Simulation summary

* Ag4InP10 [R3m]: r²SCAN R at λ = 450 nm 35 %, R at λ = 550 nm 34 %, R at λ = 633 nm 34 %, R at λ = 650 nm 34 %